aqueous [Pb(C6H6O7)(H2O)5], distorted pentagonal pyramidal, singlet, ligand bound by 1 carboxyl O, protonated at alcohol O and carboxyl O; ligand, in any protonation state: citrate / B3LYP-D4/C-PCM with no outer waters / lead–carboxyl oxygen bond length 2.357 Å / shortest Pb–O$_w$ bond distance 2.643 Å / longest Pb–water bond distance 2.763 Å